HSE06 on r2SCAN+rVV10 geometries run on ZrSSe(S-Zr-Se)/SnSe2 in AbC BcA stacking, ZrSSe on top and its atoms listed from the bottom, anion positions in capital letters, lowest plane first, strained to remove the lattice mismatch (remark: not checked against measurements) finished: VBM with respect to the top-side vacuum level (at 0.24 of the way from Γ to M) = -6.479 eV, VBM weight on layer 1 from the bottom = 100 %, VBM weight on layer 2 from the bottom = 0.00 %, energy of the conduction band bottom at M with the top-side vacuum level set to zero = -5.178 eV, CBM weight on layer 1 from the bottom = 61 %, CBM weight on layer 2 from the bottom = 39 %
r2SCAN+rVV10 run on CdI2-type bilayer PbBr2, parallel layers, stacking AbC BcA, stacking order: bottom → top, anions: uppercase (remark: not checked against measurements) finished: vacuum-aligned VBM (upper-side vacuum as zero, at 0.75 of the Γ-to-K path) = -7.196 eV, VBM weight on layer 1 from the bottom = 50 %, VBM weight on layer 2 from the bottom = 50 %, conduction band minimum at Γ relative to the top vacuum level = -4.099 eV, CBM weight on layer 1 from the bottom = 50 %, CBM weight on layer 2 from the bottom = 50 %
rev-vdW-DF2 run on ZrSSe(Se-Zr-S)/ZrSe2 in AbC BcA stacking, ZrSSe on top and its atoms listed from the bottom, anion positions in capital letters, lowest plane first, strained to remove the lattice mismatch (remark: not checked against measurements) finished: valence band edge referenced to the upper vacuum level = -5.624 eV, conduction band minimum relative to the top vacuum level = -5.391 eV
HSE06 on r2SCAN+rVV10 geometries run on 4-layer GaS slab in the AbbA/CaaC/AccA/CaaC stacking order, stacking order: bottom → top, anions: uppercase (remark: not checked against measurements) finished: vacuum-aligned VBM (upper-side vacuum as zero, at 0.03 of the Γ-to-K path) = -6.279 eV, VBM weight on layer 1 from the bottom = 14 %, VBM weight on layer 2 from the bottom = 38 %, VBM weight on layer 3 from the bottom = 36 %, VBM weight on layer 4 from the bottom = 12 %, energy of the conduction band bottom at M with the top-side vacuum level set to zero = -3.741 eV